Calculated properties

amorphous SnO2-Al2O3-Ga2O3 (15.7 mol% Al2O3 and 10.1 mol% Ga2O3, balance SnO2)
functional: r2SCAN+rVV10
remark: a learned potential made the glass
⟨Z*⟩ of Al: 2.96 e
⟨Z*⟩ of Ga: 3.06 e
⟨Z*⟩ of O: -2.03 e
⟨Z*⟩ of Sn: 4.08 e

amorphous Zr50Bi25W25 oxide
functional: r2SCAN+rVV10
remark: a learned potential made the glass
⟨Z*⟩ of Bi: 4.27 e
⟨Z*⟩ of O: -2.42 e
⟨Z*⟩ of W: 5.85 e
⟨Z*⟩ of Zr: 5.25 e

amorphous In38Sn34W18Si10 oxide
functional: r2SCAN+rVV10
remark: a learned potential made the glass
⟨Z*⟩ of In: 3.47 e
⟨Z*⟩ of O: -2.02 e
⟨Z*⟩ of Si: 3.46 e
⟨Z*⟩ of Sn: 4.11 e
⟨Z*⟩ of W: 5.26 e

amorphous Al2O3-SiO2-Li2O-SrO (39 mol% Al2O3, 11.8 mol% SrO and 8.1 mol% Li2O, balance SiO2)
functional: r2SCAN+rVV10
remark: a learned potential made the glass
⟨Z*⟩ of Al: 2.65 e
⟨Z*⟩ of Li: 1.08 e
⟨Z*⟩ of O: -1.73 e
⟨Z*⟩ of Si: 3.08 e
⟨Z*⟩ of Sr: 2.44 e